free-standing (-111) slab of monoclinic (P21/c) HfO2 with 3 cation layers, with 4 H2O taken up on each face per 44 Å² cell / PBEsol on r2SCAN+rVV10 geometries (remark: not checked against measurements; some molecules are loosely bound and turn easily; sensitive to the arrangement of H) / magnitude of the vacuum-level offset between the two faces: 0.03 eV
free-standing (001) slab of monoclinic (P21/c) Hf0.5Zr0.5O2 with 2 cation layers, Hf and Zr in alternate planes, with 2 H2O taken up on each face per 27 Å² cell / r2SCAN+rVV10 (remark: not checked against measurements; sensitive to the arrangement of H) / magnitude of the vacuum-level offset between the two faces: 0.24 eV / shift in bulk-based ionization potential from the bare-slab value (averaged over both surfaces): -1.01 eV
a free-standing (001) film of 6 cation layers cut from monoclinic (P21/c) ZrO2, with 1 HCl taken up on each face per 27 Å² cell / LDA on r2SCAN+rVV10 geometries (remark: not checked against measurements; sensitive to the arrangement of H) / magnitude of the vacuum-level offset between the two faces: 0.03 eV